{"formula": "Ga vacancy with added 2 H near the interface of Al2O3 on GaN(0001)", "case": "at a depth of 3.4 Å in GaN, measured from interface 1 between its Ga face (0001) and Al2O3", "xc": "HISS", "remark": "one site in one model; not checked against measurements", "binding energy of 2 H relative to free atoms (positive = bound), in charge state 0 before and after [eV]": 9.84, "binding energy of 2 H relative to free atoms (positive = bound), in charge state -1 before and after [eV]": 10.33, "energy gained on binding 2 isolated hydrogen atoms, Fermi level at the CBM of GaN [eV]": 6.56}
{"formula": "amorphous indium gallium zinc oxide with an atomic ratio of In:Ga:Zn = 2:3:1", "case": "O atom (bonded to 2 In and 1 Ga; 3.78 Å from the defect) at interstitial H (charge -1; as a hydroxyl; nearest metals Ga at 2.4 Å, Ga at 2.5 Å, In at 2.6 Å, Ga at 2.7 Å and In at 2.9 Å)", "xc": "HSE06 on r2SCAN geometries", "remark": "such values missed their lab check; a learned potential made the glass; it may ionize in a larger cell; metals trap two of the electrons, and in HSE06 such forms are almost never as stable as charge +1", "oxygen-17 quadrupolar coupling C_Q [MHz]": 5.87}
{"formula": "an O vacancy near the interface of nitrided SiO2 on 4H-SiC(11-20)", "case": "2.6 Å into the amorphous SiO2 from interface 1, at a site bonded to 2 Si", "xc": "HSE06", "remark": "one site in one model; a metastable level; its rebonding leaves an atom further out short of a bond; not converged with the cell's size; a charge may be bound only by the small cell; this method missed its lab check", "+2/+1 CTL referenced to the 4H-SiC VBM [eV]": 0.91, "energy of the 4H-SiC CBM above the +2/+1 transition level [eV]": 2.23, "trap energy ET − EV for the +2/+1 transition, with respect to the a-SiO2 valence band [eV]": 3.46, "E_CBM(a-SiO2) − ε(+2/+1) [eV]": 4.02}
{"formula": "cubic indium monoarsenide", "sg": "F-43m", "case": "interstitial Li at the intrinsic stacking fault on (111), charge state +1", "xc": "PBEsol on rescaled r2SCAN geometries (VASP)", "remark": "not checked against measurements; uncertain by about 0.005 eV from the potential step across the fault", "minimum segregation energy over sites in the planar fault, for the side of the polar fault on which the defect has the lower energy, negative if bound to the fault [eV]": 0.120, "dopant segregation energy at the most favorable site near the fault, taken from the side of the polar fault with the lower dopant energy, negative values meaning segregation is favored [eV]": -0.002}
{"formula": "the reaction TiI4* + SiI3* → TiI3* + SiI4* on Si/Ti-terminated Ti5Si3(0001)", "xc": "harmonic transition-state theory on RPBE//rev-vdW-DF2", "remark": "the program warned about an electronic state; the barrier may be far too high, as the path may not begin at the reactant's lowest pose", "log10(kf/s⁻¹) at 200 °C, per site at unit coverages": -20.0, "log10(kf/s⁻¹) at 300 °C, per site at unit coverages": -14.3, "log10(kf/s⁻¹) at 400 °C, per site at unit coverages": -10.2, "log10 of the reverse rate constant in s⁻¹ at 300 °C, per site at unit coverages": -9.1}
{"formula": "ZnF2(110) slab with one more ZnF2 unit", "case": "reaction Zn(TMEDA)* + 2 F* → ZnF2(TMEDA)(g) (TMEDA = tetramethylethylenediamine) at the added Zn atom (originally bonded to 5 F), 1.65 nm² surface cell", "xc": "RPBE//r2SCAN+rVV10", "remark": "not checked against measurements", "energy change on desorption of the etch product [eV]": 1.35}
{"formula": "moly disulfide", "case": "recoiling Mo atom, 2H, struck atom bonded to 6 S, 150-atom supercell, T = 0 K, r2SCAN+rVV10 lattice, kick direction near 3° off [10-10], 65° from pointing at a bonded neighbour, straight-line path 1.4 Å from the Mo atom 2.8 Å in front", "xc": "r2SCAN molecular dynamics", "remark": "not checked against measurements; run without spin, though a magnetic state lies lower", "total formation energy of the relaxed defects left by a recoil of 51.4 eV [eV]": 9.20}
{"formula": "amorphous ZrF4", "case": "reaction Zr* + 4 F* + 2 SiH4(g) → Zr vacancy + ZrH2F2(g) + 2 SiH3F(g) at a top Zr atom (originally bonded to 6 F), 1.39 nm² cell", "xc": "r2SCAN+rVV10", "remark": "this method missed its lab check on which materials etch; one site of one small amorphous model", "overall reaction energy, normalised to the number of atoms removed [eV]": 5.29}
{"formula": "In-Zn-O in the amorphous phase (In:Zn at. ratio 1:2)", "case": "In atom (bonded to 6 O; 3.79 Å from the defect) at interstitial H (charge +1; as a hydroxyl; nearest metals Zn at 2.4 Å, Zn at 2.5 Å, Zn at 2.5 Å, In at 2.6 Å and Zn at 2.6 Å)", "xc": "r2SCAN", "remark": "such values missed their lab check, which had only other elements; a learned potential made the glass; the sign means little, as η is near 1", "nuclear quadrupole interaction constant C_Q(¹¹⁵In) [MHz]": 100, "electric-field-gradient (EFG) asymmetry η": 0.97}
{"formula": "protolysis of CpRh(CO)2 by PH3 in the gas phase, giving Rh(PH2)(CO)2 and cyclopentadiene", "xc": "r2SCAN-D4//ωB97X-D3(BJ)", "remark": "the same calculation in ωB97M-V missed its lab check on transition metals' reaction enthalpies", "ΔrH(298 K) [kJ mol⁻¹]": 135.7}
{"formula": "CH3C(CH)N(a) → CH2C(CH)N(a) + H(a) on CoSi2(110)-Co/Si", "xc": "RPBE//rev-vdW-DF2", "remark": "not checked against measurements", "reaction energy with each species adsorbed separately [eV]": 0.29}
{"formula": "elemental silicon", "case": "complex formed by substitutional B and substitutional Te, charge 0, spin 1/2, about Cs symmetry, nucleus: Si with 3 Si at 2.33 to 2.34 Å and 1 Te at 2.66 Å, with the most spin, mean of 2 alike", "xc": "r2SCAN on HSE06 geometries", "remark": "the cell is far too small for this state; sensitive to the k-mesh", "spin-up minus spin-down electron count in the atom's Voronoi cell [electrons]": 0.085}
{"formula": "bixbyite diindium trioxide", "case": "complex formed by Ga replacing In and an In-site vacancy, on In bonded to 6 O at 2.19 Å on average and In bonded to 6 O at 2.19 Å on average, magnetization 3 μB per cell at charge +2 and 2 μB per cell at charge +1", "xc": "r2SCAN", "remark": "the same atoms are lower as another defect; from an extrapolated curve; such values missed their lab check", "lattice relaxation energy in charge state +2, starting from the relaxed structure of charge state +1 [eV]": 0.75, "mean number of phonons emitted (Huang–Rhys factor) on relaxing in charge state +2 from the charge +1 geometry": 27}
{"formula": "polar orthorhombic (Pca21) ZrO2 with N on 3.12% of the anion sites and compensating vacancies on 1.56% of the O sites", "case": "(111) film at +2% biaxial strain, Zr32O61N2 cell, uniform polarization reversal with the polar and spacer layers swapping roles", "xc": "LDA", "remark": "not checked against measurements", "polarisation switching barrier [meV per formula unit]": 38.2, "energy offset of the reversed-polarization state from the starting state, without dopant migration [meV per formula unit]": 29.6, "spontaneous polarization Ps (half the switched charge along c) [μC cm⁻²]": 48.0}
{"formula": "Ti-for-Cu substitution at the Al-terminated θ-CuAl2(001)‖TiN(001) coincidence interface", "case": "areal solute density 1/0.72 nm⁻², commensurate 1:4 surface cells, θ = 0°, ε(TiN) = 0.3%, 0.3%", "xc": "r2SCAN", "remark": "this method missed its lab check; an idealized interface, with no sites tried inside the TiN; may depend strongly on the coverage", "change in ideal work of separation per segregant atom, Rice-Wang thermodynamic model, segregant on the TiN fracture surface (negative if embrittling) [eV]": 2.59, "change in Griffith work of interfacial separation due to the solute, per unit area, solute on the TiN free surface after cleavage [J/m²]": 0.58}
{"formula": "baddeleyite (zirconium(IV) oxide)", "case": "complex formed by Cl replacing O and N replacing O, charge -1, spin 1/2, on the O site with 4 Zr at a mean 2.21 Å and the O site with 3 Zr at a mean 2.09 Å, about C1 symmetry, nucleus: Zr with 6 O at 2.10 to 2.28 Å and 1 Cl at 2.42 Å, with the most spin", "xc": "DD-PBE0 on HSE06 geometries", "remark": "hardly checked against measurements for such a metal; the orbital term is left out, and may be large; the isotropic part lacks core polarization", "⁹¹Zr anisotropic hyperfine coupling constant b (A∥ = a + 2b) [MHz]": -10.2}
{"formula": "GaN(10-10) with 1 ML NH2 atop surface Ga and 1 ML H atop surface N (one per site)", "case": "band of the bend of NH bonded to Ga and Hf (one mode per cell) at the reacting site after the step N-H* + HfCl4 → N-HfCl3* + HCl, cell area 1.0 nm²", "xc": "PBEsol", "remark": "the product may have lower forms", "harmonic frequency [cm^-1]": 995}
{"formula": "N_O in amorphous Ga-Zn oxide (Ga:Zn = 2:1)", "case": "3-site average, replaced O surrounded by 2 Ga and 2 Zn", "xc": "HSE06", "remark": "a learned potential made the glass; not checked against measurements, and a related check on crystals missed; a single hole may be bound too weakly", "donor level (0/+) below Ec [eV]": 1.28, "acceptor level (-/0) below Ec [eV]": 1.65, "donor level (0/+) above Ev [eV]": 1.78, "acceptor level (-/0) above Ev [eV]": 1.42}
{"formula": "vapor-phase ligand metathesis of RuF5 with SiH(CH3)3 giving RuHF4 and SiF(CH3)3", "xc": "r2SCAN-D4//ωB97X-D3(BJ)", "remark": "not checked against measurements", "ΔrH(298 K) [kJ mol⁻¹]": -217.1}
{"formula": "C", "sg": "Fd-3m", "case": "N on C's site at the intrinsic stacking fault on (111), charge 0, with its carrier, as in a heavily doped crystal", "xc": "PBEsol on r2SCAN geometries", "remark": "not checked against measurements", "segregation energy at the site closest to the fault plane (negative = bound) [eV]": -0.191}
{"formula": "rutile tin(IV) oxide", "case": "Ag replacing Sn, N↑ − N↓ equivalent to 0 μB at q = +1 and 1 μB at q = 0", "xc": "r2SCAN", "ΔQ (+1/0) [amu^½ Å]": 1.41, "largest atomic displacement between the +1 and 0 charge states [Å]": 0.14}
{"formula": "near-interface oxygen vacancy in the a-Al2O3/SnO(001) stack", "case": "depth 2.8 Å in SnO from interface 2, 4 Sn nearest neighbours", "xc": "HISS", "remark": "one site in one model; shallow levels aren't counted", "stable defect charge at EF − EV = 0, with EV that of SnO [e]": 1, "equilibrium charge state with EF at the conduction band edge of SnO [e]": 0.00}
{"formula": "HfSiO4", "sg": "I41/amd", "case": "Al on Si's site next to N on O's site, charge +3, spin 1/2, about C1 symmetry, nucleus: N with 1 O at 1.16 Å, part of the defect and with the most spin", "xc": "r2SCAN on HSE06 geometries", "e²Qq/h (¹⁴N) [MHz]": 6.88, "spin-up minus spin-down electron count in the atom's Voronoi cell [electrons]": 0.697}
{"formula": "ordered Hf0.5Zr0.5O2", "sg": "Pc", "case": "complex formed by an O interstitial and an O interstitial, polar orthorhombic phase, Hf and Zr in alternate (001) planes, charge +2, at a 3-fold site of O, C1 symmetry, local vibrational mode: the 2nd highest of 3, mainly a stretch of O-O", "xc": "PBEsol at r2SCAN's lattice", "remark": "its lab check passed, but had no case like this; the structure may be metastable in r2SCAN", "harmonic frequency calculated in the 96-atom host supercell with one k-point [cm^-1]": 889}
{"formula": "cubic elemental rhodium", "sg": "Fm-3m", "case": "randomly placed S atoms on Rh sites, N_defects/N_sites = 12.0/100, static ions, directional average", "xc": "PBEsol + Kubo-Greenwood", "remark": "many defects may have changed form on relaxing; not fully relaxed", "residual resistivity ρ0 [uOhm cm]": 49.0, "specific residual resistivity of the defects ρ0/c [μΩ cm per % of sites]": 4.1}
{"formula": "bare (110)-oriented molybdenum surface", "case": "C atom (bonded to 3 H and C; C-C 1.52 Å) of intact adsorbed Hf(OEt)4, surface coverage 0.65 nm⁻²", "xc": "r2SCAN on r2SCAN+rVV10 geometries", "initial-state Bader charge of C (no core hole) [e]": 0.05}
{"formula": "Q³ α-cristobalite SiO2(101) surface (4.9 SiOH nm⁻²)", "case": "band of the bend of OH bonded to Si (the lower in wavenumber of 2 such; one mode per cell) at the reacting site after the step O-H* + SiMe2(NMe2)2 → O-SiMe2(NMe2)* + HNMe2, cell area 1.6 nm²", "xc": "PBEsol", "remark": "not checked against measurements; the product may have lower forms", "integrated IR absorption intensity per cell, polarised along the surface normal [km/mol]": 19}
{"formula": "pristine (1-102) face of the α polymorph of Al2O3", "case": "ordered monolayer of the sulfonic acid C18H38O3S (R-SO3H → RSO3* + H*, R = octadecyl, H* on a surface anion), molecules packed at 4.11 per nm², 1 to a cell", "xc": "optB88-vdW on rev-vdW-DF2 geometries", "remark": "not checked against measurements", "monolayer formation energy per molecule from the uncoated substrate and the vapor (negative values favorable) [eV]": -5.57}
{"formula": "polar orthorhombic (Pca21) HfO2 with Sr on 3.12% of the cation sites and Mo on 3.12% of the cation sites", "case": "fully relaxed (zero stress), one Hf30SrMoO64 SQS realization, single ferroelectric domain, Voigt axes 1 ∥ long lattice vector and 3 ∥ P counted from fluorite", "xc": "r2SCAN+rVV10", "clamped-ion term e33^(0) [C m⁻²]": 0.62, "internal-strain term of e33 [C m⁻²]": -2.16, "elastic stiffness coefficient C33, clamped-ion contribution [GPa]": 446}
{"formula": "zinc-blende GaAs", "sg": "F-43m", "case": "Au on Ga's site, neutral, 2 unpaired electrons, 1e20 defects/cm³", "xc": "r2SCAN + T-matrix and Boltzmann transport", "remark": "this method missed its lab check; leaves out scattering by the defect's spin or reorientation; rough, as its electronic state depends on the k-points; sensitive to a small gap between the defect's levels", "κL (300 K, defect mass perturbation only) [W m-1 K-1]": 25.7, "κ_lat at 300 K with the defect modeled as a pure force-constant perturbation [W m-1 K-1]": 19.3}
{"formula": "slab of Pca2_1 Hf0.5Zr0.5O2(111) in contact on both sides with the (111) surface of short-circuited platinum electrodes", "case": "6 cation planes thick, ordered alloy, fcc Pt strained to fit the film, abrupt single-domain model, polarization counted from cubic fluorite, with 1/2 N added for each outermost cation at its top interface, polarized toward the top interface", "xc": "RPBE on r2SCAN+rVV10 geometries", "remark": "the same calculation in HSE06 missed its lab check; an electrode reconstructed", "electron Schottky barrier height with polarization pointing away from the interface [eV]": 2.15, "electron barrier Φe at the interface with positive bound polarization charge [eV]": 1.88, "hole barrier height for polarization directed away from the interface [eV]": 2.01, "hole Schottky barrier height with polarization pointing toward the interface [eV]": 2.28}
{"formula": "an extra In atom in densified amorphous SiO2", "case": "charge +1, mean over cells", "xc": "PBEsol on r2SCAN geometries", "remark": "not checked against measurements; the glass is a bond-switching model", "diffusion barrier for 10 Å of travel starting at the global-minimum site [eV]": 2.07}